hexagonal CMo (P-6m2), iron diffusion by exchange with a vacancy, replacing molybdenum, with a molybdenum-site vacancy as its partner / PBEsol on r2SCAN geometries / Fe magnetic moment in the lowest-energy configuration 0 μB
hexagonal AlCTi2 (P6_3/mmc), Fe_i migration / optB86b-vdW on r2SCAN geometries / Fe magnetic moment in the lowest-energy configuration 1.26 μB
orthorhombic Si2Zr (Cmcm), Fe_i migration, c < a < b setting / optB86b-vdW on r2SCAN geometries / m_Fe at the TS 0 μB
hexagonal Hf (P6_3/mmc), iron diffusion by exchange with a vacancy, replacing hafnium, with a hafnium-site vacancy as its partner / r²SCAN / m_Fe at the TS 2.84 μB / V_rel (saddle point) -15.0 Å^3 / nearest iron-hafnium distance at the transition state 2.60 Å
trigonal NV2 (P-31m), iron diffusion by exchange with a vacancy, replacing vanadium, with a vanadium-site vacancy as its partner / PBEsol on r2SCAN geometries / m_Fe at the TS 0 μB